formula & space group & functional & remark & electronic permittivity & measured \\
\hline
CdSnP₂ & I4̄2d & r²SCAN & a coarse k-mesh leaves it low & 9.9 & electronic permittivity = 10 (chalcopyrite) \\
ZnGeN₂ & Pna2₁ & r²SCAN & a coarse k-mesh leaves it low & 5.4 & - \\